Computed values

Within r²SCAN+rVV10, one H2O molecule in 7 at.% F-doped silica glass (SiOF) modeled as Si$_{36}$F$_8$O$_{68}$ (saddle-point configuration at one amorphous cell's Si8O8 ring bottleneck, nearest atom 2.32 Å from the center in the gas-free matrix, minimum penetrant–matrix distance H–O 1.85 Å) (remark: the glass is a bond-switching model) is found to have a Bader charge of the molecule of 0.00 e, a longest bond length in the molecule of 0.967 Å, a largest displacement of an atom of the glass of 0.33 Å and a strain energy of the glass of 0.22 eV.

One triplet O2 molecule in a-Si:H (10% H, H$_{12}$Si$_{108}$ cell) (static geometry at the minimum-energy site of one simulation cell, centre 2.22 Å from the closest atom of the guest-free glass, closest contact O···H = 2.35 Å) was studied in r²SCAN+rVV10 (remark: a learned potential made the glass; the search can miss sites where the gas takes an electron or reacts; for the intact gas, which may also react with the glass), where its Bader charge of the molecule equals -0.19 e, its share of the free molecule's spin that stays on it equals 0.93, its bond length in the molecule equals 1.238 Å, its largest displacement of an atom of the glass equals 0.21 Å and its strain energy of the glass equals 0.05 eV.

One CO2 molecule in a-SiO$_2$ with a low mass density (at one cell's bottleneck, in a ring of 9 Si and 9 O atoms, centred 2.81 Å from the nearest atom of the undisturbed glass, closest contact O to O 2.72 Å, at the transition state) was studied in r²SCAN+rVV10 (remark: the glass is a bond-switching model), where its Bader charge of the molecule equals -0.02 e, its longest bond length in the molecule equals 1.170 Å, its largest displacement of an atom of the glass equals 0.11 Å and its strain energy of the glass equals 0.03 eV.

Within r²SCAN+rVV10, one Cl2 molecule in carbon-bridged OSG (SiCOH) with bridging CH$_2$:O = 1:3 (model Si$_{32}$C$_{16}$O$_{48}$H$_{32}$) (static geometry at the minimum-energy site of one simulation cell, centre 3.21 Å from the closest atom of the guest-free glass, closest contact Cl···O = 2.70 Å) (remark: the glass is a bond-switching model; for the intact gas, which may also react with the glass) is found to have a Bader charge of the molecule of -0.04 e, a bond length in the molecule of 2.002 Å, a largest displacement of an atom of the glass of 0.06 Å and a strain energy of the glass of 0.01 eV.

One H2 molecule in amorphous SiOCN with 11% H (modelled as Si40O40N18C10H14) (at one cell's bottleneck, in a ring of 9 Si, 6 N and 3 O atoms, centred 1.67 Å from the nearest atom of the undisturbed glass, closest contact H to H 1.83 Å, at the transition state) was studied in r²SCAN+rVV10 (remark: the glass is a bond-switching model), where its Bader charge of the molecule equals -0.01 e, its bond length in the molecule equals 0.748 Å, its largest displacement of an atom of the glass equals 0.24 Å and its strain energy of the glass equals 0.05 eV.

Within r²SCAN+rVV10, one CO molecule in vitreous Si$_4$O$_5$N$_2$ (static geometry at the minimum-energy site of one simulation cell, centre 2.69 Å from the closest atom of the guest-free glass, closest contact C···O = 2.78 Å) (remark: a learned potential made the glass; for the intact gas, which may also react with the glass) is found to have a Bader charge of the molecule of -0.02 e, a bond length in the molecule of 1.141 Å, a largest displacement of an atom of the glass of 0.10 Å and a strain energy of the glass of 0.03 eV.

Within r²SCAN+rVV10, one HF molecule in amorphous SiCN:H dielectric whose H atomic fraction is 39% (represented by Si$_{36}$N$_{22}$C$_{28}$H$_{54}$) (saddle-point configuration at the limiting constriction of one cell, centered 1.91 Å from the nearest atom of the unperturbed glass matrix, minimum contact distance 1.88 Å (H to H)) (remark: the glass is a bond-switching model; for the intact gas, which may also react with the glass) is found to have a Bader charge of the molecule of -0.02 e, a bond length in the molecule of 0.937 Å, a largest displacement of an atom of the glass of 0.37 Å and a strain energy of the glass of 0.06 eV.

One HF molecule in hydrogen-free a-SiOC containing 9 at.% carbon (Si$_{42}$C$_{10}$O$_{64}$ cell) (transition state, bottleneck of one cell, ring atoms: 8 Si, 2 C and 6 O, center to nearest atom of unperturbed glass: 1.92 Å, shortest contact: 1.54 Å for H–O) was studied in r²SCAN+rVV10 (remark: the glass is a bond-switching model; for the intact gas, which may also react with the glass), where its Bader charge of the molecule equals -0.04 e, its bond length in the molecule equals 0.973 Å, its largest displacement of an atom of the glass equals 0.37 Å and its strain energy of the glass equals 0.84 eV.

Within r²SCAN+rVV10, one H2O molecule in vitreous Zr$_2$Al$_2$O$_7$ (static geometry at the minimum-energy site of one simulation cell, centre 1.93 Å from the closest atom of the guest-free glass, closest contact H···O = 1.76 Å) (remark: a learned potential made the glass; for the intact gas, which may also react with the glass) is found to have a Bader charge of the molecule of -0.04 e, a longest bond length in the molecule of 1.005 Å, a largest displacement of an atom of the glass of 0.55 Å and a strain energy of the glass of 0.84 eV.

Within r²SCAN+rVV10, one H2O molecule in hydrogen-containing amorphous carbon (36 at.% H, cell formula C$_{96}$H$_{54}$) (at one cell's bottleneck, in a ring of 28 C atoms, centred 1.41 Å from the nearest atom of the undisturbed glass, closest contact H to C 1.91 Å, at the transition state) (remark: the glass is a bond-switching model; for the intact gas, which may also react with the glass) is found to have a Bader charge of the molecule of -0.05 e, a longest bond length in the molecule of 0.974 Å, a largest displacement of an atom of the glass of 0.83 Å and a strain energy of the glass of 0.57 eV.

Within r²SCAN+rVV10, one H2 molecule in organosilicate glass (SiCOH) with two methyl groups to three Si (modelled as Si27C18O45H54) (at one cell's lowest site, centred 3.07 Å from the nearest atom of the undisturbed glass, closest contact H to O 2.88 Å, at rest) (remark: the glass is a bond-switching model) is found to have a Bader charge of the molecule of 0.00 e, a bond length in the molecule of 0.746 Å, a largest displacement of an atom of the glass of 0.25 Å and a strain energy of the glass of 0.01 eV.

Within r²SCAN+rVV10, one NH3 molecule in a-SiC:H with 42 at.% H (modeled as Si$_{40}$C$_{44}$H$_{60}$) (most favorable site in one cell, center to nearest glass atom 1.76 Å before insertion, shortest contact after insertion 1.82 Å for H–H, no thermal motion) (remark: the glass is a bond-switching model) is found to have a Bader charge of the molecule of -0.02 e, a longest bond length in the molecule of 1.028 Å, a largest displacement of an atom of the glass of 1.11 Å and a strain energy of the glass of 1.03 eV.

Within r²SCAN+rVV10, one CO molecule in Si$_{32}$P$_4$O$_{74}$ model of phosphosilicate glass with one phosphorus atom per eight silicon atoms (static geometry at the minimum-energy site of one simulation cell, centre 3.19 Å from the closest atom of the guest-free glass, closest contact C···O = 3.13 Å) (remark: the glass is a bond-switching model) is found to have a Bader charge of the molecule of 0.00 e, a bond length in the molecule of 1.136 Å, a largest displacement of an atom of the glass of 0.04 Å and a strain energy of the glass of 0.00 eV.

One CO molecule in amorphous SiO$_2$ containing one OH for every six silicon atoms (simulated as Si$_{36}$O$_{75}$H$_6$) (saddle-point configuration at one amorphous cell's Si6O6 ring bottleneck, nearest atom 1.93 Å from the center in the gas-free matrix, minimum penetrant–matrix distance C–O 2.47 Å) was studied in r²SCAN+rVV10 (remark: the glass is a bond-switching model), where its Bader charge of the molecule equals -0.05 e, its bond length in the molecule equals 1.143 Å, its largest displacement of an atom of the glass equals 0.66 Å and its strain energy of the glass equals 0.41 eV.

One CO2 molecule in borophosphosilicate glass with a 3:2:14 molar ratio of boron to phosphorus to silicon (model composition Si$_{28}$B$_6$P$_4$O$_{75}$) (static geometry at the minimum-energy site of one simulation cell, centre 2.8 Å from the closest atom of the guest-free glass, closest contact C···O = 2.82 Å) was studied in r²SCAN+rVV10 (remark: the glass is a bond-switching model), where its Bader charge of the molecule equals -0.02 e, its longest bond length in the molecule equals 1.170 Å, its largest displacement of an atom of the glass equals 0.10 Å and its strain energy of the glass equals 0.02 eV.

Within r²SCAN+rVV10, one CO molecule in a-SiBCN containing 8 at.% H (Si$_{28}$B$_{24}$N$_{54}$C$_8$H$_{10}$ cell) (static geometry at the minimum-energy site of one simulation cell, centre 2.71 Å from the closest atom of the guest-free glass, closest contact C···H = 2.39 Å) (remark: the glass is a bond-switching model; for the intact gas, which may also react with the glass) is found to have a Bader charge of the molecule of -0.05 e, a bond length in the molecule of 1.141 Å, a largest displacement of an atom of the glass of 0.06 Å and a strain energy of the glass of 0.01 eV.

Within r²SCAN+rVV10, one H2 molecule in hydrogenated amorphous silicon nitride (a-SiN:H, 20 at.% H, Si$_{44}$N$_{62}$H$_{26}$ supercell) (most favorable site in one cell, center to nearest glass atom 2.17 Å before insertion, shortest contact after insertion 2.12 Å for H–H, no thermal motion) (remark: the glass is a bond-switching model) is found to have a Bader charge of the molecule of -0.02 e, a bond length in the molecule of 0.749 Å, a largest displacement of an atom of the glass of 0.04 Å and a strain energy of the glass of 0.01 eV.

One H2 molecule in vitreous HfSiO$_4$ (transition state, bottleneck of one cell, ring atoms: 2 Hf, 4 Si and 6 O, center to nearest atom of unperturbed glass: 1.89 Å, shortest contact: 2.26 Å for H–O) was studied in r²SCAN+rVV10 (remark: a learned potential made the glass), where its Bader charge of the molecule equals 0.00 e, its bond length in the molecule equals 0.737 Å, its largest displacement of an atom of the glass equals 0.38 Å and its strain energy of the glass equals 0.26 eV.

One H2 molecule in OSG (SiCOH) with one methyl group per three Si atoms (modeled as Si$_{30}$C$_{10}$O$_{55}$H$_{30}$) (most favorable site in one cell, center to nearest glass atom 2.82 Å before insertion, shortest contact after insertion 2.76 Å for H–H, no thermal motion) was studied in r²SCAN+rVV10 (remark: the glass is a bond-switching model), where its Bader charge of the molecule equals 0.00 e, its bond length in the molecule equals 0.746 Å, its largest displacement of an atom of the glass equals 0.05 Å and its strain energy of the glass equals 0.00 eV.

Within r²SCAN+rVV10, one N2 molecule in vitreous ZrO$_2$ (static geometry at the minimum-energy site of one simulation cell, centre 2.21 Å from the closest atom of the guest-free glass, closest contact N···O = 2.24 Å) (remark: a learned potential made the glass; for the intact gas, which may also react with the glass) is found to have a Bader charge of the molecule of -0.14 e, a bond length in the molecule of 1.116 Å, a largest displacement of an atom of the glass of 0.30 Å and a strain energy of the glass of 0.36 eV.

Within r²SCAN+rVV10, one H2O molecule in silicon-rich amorphous SiN:H containing 13 at.% hydrogen (modeled as Si$_{52}$N$_{56}$H$_{16}$) (static geometry at the minimum-energy site of one simulation cell, centre 2.16 Å from the closest atom of the guest-free glass, closest contact H···N = 1.86 Å) (remark: the glass is a bond-switching model; for the intact gas, which may also react with the glass) is found to have a Bader charge of the molecule of -0.05 e, a longest bond length in the molecule of 0.985 Å, a largest displacement of an atom of the glass of 0.28 Å and a strain energy of the glass of 0.07 eV.

One Cl2 molecule in amorphous sp²-BN (static geometry at the minimum-energy site of one simulation cell, centre 3.04 Å from the closest atom of the guest-free glass, closest contact Cl···B = 3.05 Å) was studied in r²SCAN+rVV10 (remark: the glass is a bond-switching model; for the intact gas, which may also react with the glass), where its Bader charge of the molecule equals -0.05 e, its bond length in the molecule equals 1.995 Å, its largest displacement of an atom of the glass equals 0.11 Å and its strain energy of the glass equals 0.07 eV.